Computed values

Formula  Space group  Theory  Remark  Mixing energy relative to GeSi₂C₂Sn and PbSi₂C₂Sn in the Cm structure [meV per atom]
PbGeSi4C4Sn2  Cm  PBEsol  doubtful: the cell and its end members may not have kept one structure  7.110